Computed values

(201) NaSn$_3$Te$_4$ surface [Cmmm, No. 65] by r2SCAN+rVV10 → work function φ 4.65 eV
NiTiTeO6 [P-31c] by r2SCAN+U with the gap of HSE06, with independent particles → thin-film extinction coefficient (k) at λ = 248 nm 0.64, thin-film refractive index (n) at λ = 248 nm 2.70
GdMn$_6$Ge$_6$ [P6/mmm, No. 191] by r2SCAN+DMFT at 600 K with a fixed double counting, paramagnetic, with an assumed rate for phonons → ρ(T = 600 K) calculated within DMFT 174 uOhm cm, DFT+DMFT thermopower S(600 K) -3.3 μV K⁻¹
Mg3ZnO4 [Cm] by hybrid DFT (HSE06) → net magnetization 0.00 μB per atom